Computed values

DFT-LDA run on nevskite (bismuth monoselenide), lead at the bismuth position (site 2 of 3), on 1 of 18 sublattice sites (remark: doubtful: it includes the strain energy of another functional's geometry) finished: substitution energy = -0.24 eV
r²SCAN run on rhombohedral Hf₄C₃N (R3̄m, rhombohedral), boron at the carbon position (site 2 of 2), on 1 of 12 sublattice sites (remark: doubtful) finished: substitution energy = 1.36 eV
GGA-PBE run on orthorhombic Ba₂ScTaO₆ (Amm2, orthorhombic), phosphorus at the oxygen position (next to 2 Ta), on 1 of 18 sublattice sites finished: substitution energy = 6.35 eV
GGA-PBEsol run on PtNiCuAl3 (R3m), Zn substituting for Al (next to 3 Al, 3 Cu, 3 Ni and 1 Pt), 1 in 12 finished: substitution energy = 0.71 eV
r2SCAN+rVV10 run on orthorhombic TiSi₃O₈ (Immm, orthorhombic), arsenic at the oxygen position (site 2 of 3), on 1 of 24 sublattice sites (remark: doubtful: it includes the strain energy of another functional's geometry) finished: substitution energy = 10.19 eV
PET-OMat-S (machine-learned potential) run on rhombohedral Na₃AuS₂ (R3̄c, rhombohedral), zinc at the gold position, on 1 of 4 sublattice sites finished: substitution energy = 0.93 eV
GGA-PBE run on tetragonal Pt₆GaSn (P4/mmm, tetragonal), arsenic at the tin position, on 1 of 4 sublattice sites finished: substitution energy = 1.24 eV
r²SCAN run on SrB6 (Pm-3m), Na substituting for Sr, 1 in 8 (remark: doubtful) finished: substitution energy = 2.80 eV
LAK run on trigonal Pb₃S₂Te (P3̄m1, trigonal), chlorine at the tellurium position, on 1 of 4 sublattice sites (remark: doubtful: it includes the strain energy of another functional's geometry) finished: substitution energy = -0.94 eV
GGA-PBE run on trigonal Ge₃Si₅ (P3m1, trigonal), gallium at the germanium position (site 3 of 3), on 1 of 12 sublattice sites (remark: doubtful) finished: substitution energy = 0.38 eV
GGA-PBE run on tetragonal Zn₂SeS (P4̄m2, tetragonal), iodine at the sulfur position, on 1 of 8 sublattice sites (remark: doubtful) finished: substitution energy = 2.00 eV
PET-OMat-S (machine-learned potential) run on monoclinic InGaAl₂Sb₄ (Pm, monoclinic), germanium at the aluminum position (site 1 of 2), on 1 of 8 sublattice sites finished: substitution energy = 0.76 eV